Simulation summary

## HfO2(-111) (monoclinic, clean surface), C atom (bonded to 2 O and C, and to O of the surface) of intact adsorbed CF3COOH, coverage 0.76 per nm²
r2SCAN ΔSCF on r2SCAN+rVV10 geometries results
remark: its lab check passed, but had no case like this; at best metastable, as a reacted form is lower; a bond of the surface opens
C 1s core-level binding energy (CLBE, from the surface's pre-adsorption vacuum level, aligned to one measured peak): 294.81 eV

## α-cristobalite SiO2(101) with 4.9 single silanols per nm², C atom (in C3H9O5Si; bonded to 3 H and O; one of 3 alike) of the adsorbed product of the step O-SiMe(OMe)2* + O3 → O-Si(OMe)2(OOOMe)* (earlier: SiMe(OMe)3 binds at O-H and loses OMe as MeOH), coverage 0.61 per nm²
PBEsol ΔSCF on r2SCAN+rVV10 geometries results
remark: its lab check passed, but had no case like this; the product may have lower forms
C 1s core-level binding energy (CLBE, from the surface's pre-adsorption vacuum level, aligned to one measured peak): 292.36 eV

## clean amorphous Al2O3, C atom (bonded to 3 H and C) of intact adsorbed EtSH, coverage 0.90 per nm²
PBEsol ΔSCF on r2SCAN+rVV10 geometries results
remark: its lab check passed, but had no case like this; one small patch, and a learned potential made the glass; at best metastable, as a reacted form is lower
C 1s core-level binding energy (CLBE, from the surface's pre-adsorption vacuum level, aligned to one measured peak): 290.90 eV